r2SCAN+rVV10 with HSE06 band edges run on Fm-3m Rh(111) on F-43m AlAs(111)A (remark: this method failed a lab check: a barrier's change between two metals on one substrate) finished: electron barrier height = 1.12 eV, hole barrier height = 0.86 eV
r2SCAN with HSE06 band edges run on HfSn on Ge(001) (remark: this method failed its lab check) finished: electron barrier height = 0.54 eV, hole barrier height = 0.11 eV
r2SCAN+rVV10 with HSE06 band edges run on PrMg2 (100) deposited on Zn2SnO4 (001) [spinel (100)] (remark: this method failed a lab check: a barrier's change between two metals on one substrate; 4f levels left out) finished: electron barrier height = -0.70 eV, hole barrier height = 3.51 eV
r2SCAN with HSE06 band edges run on Si (001) contacted by HfGa2 (remark: this method failed its lab check) finished: electron barrier height = 0.21 eV, hole barrier height = 0.91 eV